{"formula": "aqueous cleavage of the Si-O bond of the silicon oxynitride cluster model Si(NH2)3-OSiH3 by OH⁻ with N(CH3)4⁺", "case": "reactants plus 3 explicit H2O, preformed etchant complex conc. 1 M, associative mechanism", "xc": "r2SCAN-D4/SMD//B3LYP-D4", "remark": "this method missed its lab check", "Gibbs free energy of the reactant complex relative to the separated reactants at 25 °C [kJ/mol]": 15.8, "relative Gibbs energy of TS1 (Si-O bond forming and H transfer, 25 °C, separated reactants taken as zero) [kJ/mol]": 55.0, "Gibbs free energy of the intermediate (adduct) relative to the separated reactants at 25 °C [kJ/mol]": 18.3, "Gibbs free energy of TS2 (Si–O bond cleavage) relative to the separated reactants at 25 °C [kJ/mol]": 36.9, "ΔG of the product complex vs. separated reactants (25 °C) [kJ/mol]": -15.3}
{"formula": "Si-Si bond of SiF2-Si on an edge of an H-terminated ten-atom silicon cluster (a (100) surface model), oxidized by H2O2 in the presence of NH3 in water", "case": "microsolvated by 3 additional waters, 1 M etchant with its components preassociated, oxidation via a stepwise route", "xc": "r2SCAN-D4/SMD//B3LYP-D4", "remark": "this method missed its lab check", "Gibbs free energy of the reactant complex relative to the separated reactants at 25 °C [kJ/mol]": 32.2, "ΔG_TS1 vs. isolated reactants (Si–O bond making plus 2 H transfers, T = 25 °C) [kJ/mol]": 20.1, "Gibbs free energy of the intermediate (adduct) relative to the separated reactants at 25 °C [kJ/mol]": -13.9, "Gibbs free energy of TS2 (Si–O bond formation, Si–Si and O–O bond cleavage) relative to the separated reactants at 25 °C [kJ/mol]": -24.0, "ΔG of the product complex vs. separated reactants (25 °C) [kJ/mol]": -527.4}